Computed values

Task: estimate the r2SCAN+rVV10 result for GeTaTe4 (Cmc21, No. 36).
Answer: average QTAIM atomic volume of Ge 18.2 Å3, average QTAIM atomic volume of Ta 15.2 Å3 and average QTAIM atomic volume of Te 34.1 Å3

Task: estimate the r²SCAN result for TaNb4S8 (P63/mmc).
Answer: intraband plasma frequency 1.01 eV, root-mean-square Fermi velocity 1.63 ×10⁵ m/s, product of resistivity and mean free path 97.7 ×10⁻¹⁶ Ω m², ωp,min 0.99 eV, Drude plasma energy (maximum over directions) 1.06 eV and product of resistivity and electron mean free path along the most favourable axis 76.9 ×10⁻¹⁶ Ω m²

Task: estimate the r²SCAN result for CaP3 (P-1, No. 2).
Answer: calcium 3d density of states at the Fermi energy per eV per calcium atom 0.002 and phosphorus 3p density of states at the Fermi energy per eV per phosphorus atom 0.004

Task: estimate the HSE06 result for rhombohedral FeLaO3.
Answer: calculated minimum vertical gap between the valence and conduction bands 3.73 eV

Q: What does r²SCAN give for Ag2S6Sc2Sn (C2/m, No. 12)?
A: The C44 is 10.3 GPa, the C55 is 10.7 GPa, the C66 is 38.4 GPa, the C15 is -14.5 GPa, the C25 is -6.6 GPa and the C35 is -25.8 GPa.

Q: What does r²SCAN give for AuNZr2 (Cmcm, No. 63)?
A: The zirconium 4d density of states at the Fermi energy per eV per zirconium atom is 0.37, the gold 5d density of states at the Fermi energy per eV per gold atom is 0.044 and the nitrogen 2p density of states at the Fermi energy per eV per nitrogen atom is 0.047.

Q: What does r2SCAN+U give for Ca2O6TaW (P21/m, No. 11)?
A: The abs(m_spin) on W (SOC) is 1.33 μ_B.

Task: estimate the r²SCAN result for AgKO4P (Pna21, No. 33).
Answer: ΔHf -1.81 eV per atom

Q: What does r2SCAN shifted to the HSE06 gap + spin-orbit coupling give for BiCl6Li2Rb (R-3, No. 148)?
A: The lowest photon energy with direct absorption coefficient α_dir ≥ 1 μm⁻¹ is 3.89 eV, the calculated absorption onset relative to the band gap is 0.03 eV, the lowest photon energy with direct absorption coefficient α_dir ≥ 10 μm⁻¹ is 3.89 eV, the direct-transition absorption coefficient α(589 nm) is 0.00 per μm and the ideal solar cell efficiency η (thickness L = 0.5 μm, direct absorption) is 0.1 %.

Q: What does r2SCAN+rVV10 give for As2SnTe3Y6 (C2/m, No. 12)?
A: The worst-axis resistivity scaling figure of merit ρ0 × λ is 34.6 ×10⁻¹⁶ Ω m².

Q: What does r2SCAN+rVV10 give for Cu2HgSeSiTe3 (Cm, No. 8)?
A: The shear modulus is 23.8 GPa, the Young modulus is 63.0 GPa, the Poisson's ratio σ is 0.32, the density ρ is 6.49 g/cm^3, the incompressibility K is 59.2 GPa and the universal anisotropy index (5G_V/GR + KV/KR − 6) is 0.91.

Q: What does r²SCAN give for AgLaMg11 (C2/m, No. 12)?
A: The volume is 23.3 A^3/atom.

Q: What does r²SCAN give for Ga4MgPt2Sr (Amm2, No. 38)?
A: The Im ε_inter at ħω = 0.5 eV is 86, the Im ε_inter at ħω = 0.75 eV is 44, the Im ε_inter at ħω = 1 eV is 30, the Im ε_inter at ħω = 1.25 eV is 33, the Im ε_inter at ħω = 1.5 eV is 27 and the Im ε_inter at ħω = 2 eV is 18.

Task: estimate the r²SCAN result for C3O11Tl4U (C2/c, No. 15).
Answer: NN C–O separation 1.25 Å, NN U–O separation 1.82 Å and NN Tl–O separation 2.78 Å

Q: What does r²SCAN give for GeLi2Mg3Si (R3m, No. 160)?
A: The hole effective mass in the ab plane is 0.26 m_0 and the effective mass of holes in the c direction is 0.85 m_0.

Q: What does r2SCAN+rVV10 give for C2H9Ag2N2S3Sb (Pc, No. 7)?
A: The effective mass of electrons in the layer plane is 0.80 m_0, the n-type DOS effective mass is 3.3 m_0, the effective density of states in the conduction band at 300 K is 1.5e+20 per cm³, the energy difference between the first and second conduction bands is 0.01 eV, the effective hole mass is 4.3 m_0 and the in-plane hole effective mass is 2.9 m_0.

Q: What does r²SCAN give for BaLaCo4P4 (P4/mmm)?
A: The magnetization M is 0.00 μB per atom.

Q: What does r²SCAN give for In3NiPt2Sc3 (P-62m, No. 189)?
A: The volume is 18.6 A^3/atom.

Task: estimate the r²SCAN result for Au6InO8Cl (Fm-3m).
Answer: ħω_p (intraband, unscreened) 2.03 eV, lowest plasmon energy 1.27 eV, width of the transparency window above the plasmon 0.00 eV, percentage of solar radiation absorbed by an opaque slab 70 %, T_lum (film thickness 10 nm) 83 % and average imaginary part of the interband relative permittivity (800–2500 nm) 4.8

Q: What does r²SCAN give for NaNb4O17P2Tl3 (Ama2, No. 40)?
A: The a-axis hole effective mass is 6.2 m_0, the hole effective mass along b is 10 m_0 and the effective mass of holes in the c direction is 16 m_0.

Q: What does r2SCAN+rVV10 give for C16H22STi (P-1, No. 2)?
A: The abs(CQ) for S is 29.1 MHz and the max. NQR freq. (S) is 14.7 MHz.

Task: estimate the r2SCAN shifted to the HSE06 gap result for AgF6Zn2 (P42/mnm, No. 136).
Answer: refractive index at 589 nm (E ⊥ c) 1.87 and refractive index nc at 589 nm 1.70

Task: estimate the r2SCAN+U result for NiTe6O13 (R-3).
Answer: largest spin magnetic moment in an atom-centered sphere 1.72 μ_B

Q: What does r²SCAN give for Ba2MgAu3As4 (P-4m2)?
A: The intraband plasma frequency is 3.74 eV, the root-mean-square Fermi velocity is 8.18 ×10⁵ m/s, the product of resistivity and mean free path is 30.3 ×10⁻¹⁶ Ω m², the ωp,min is 0.95 eV, the Drude plasma energy (maximum over directions) is 4.54 eV and the product of resistivity and electron mean free path along the most favourable axis is 20.8 ×10⁻¹⁶ Ω m².